DFT results

Task: estimate the r2SCAN+rVV10 result for the band of the Si-O stretch of OH bonded to Hf and Si (one mode per cell) at the reacting site before the step O-HfCl3* + HCOOH → O-HfCl2(O2CH)* + HCl (earlier: HfCl4 binds at O-H and loses Cl as HCl) on (101)-oriented alpha-cristobalite SiO2 with 4.9 Q3 Si-OH surface sites per nm² (simulation cell of 1.6 nm²).
Answer: mean bond distance of the stretching bonds 1.675 Å and bond-projected interatomic force constant in Cartesian coordinates 18.7 eV/Å²